First-principles data

compound & space group & theory & lattice parameter a [Å] & c lattice constant [Å] & density [g cm⁻³] & average nearest-neighbour interatomic distance [Å] & average nearest-neighbor distance around Hf (CN = 14) [Å] \\
\hline
Hf3MnRu2 & P4/mmm & PBEsol & 3.171 & 9.540 & 13.72 & 2.733 & 2.931 \\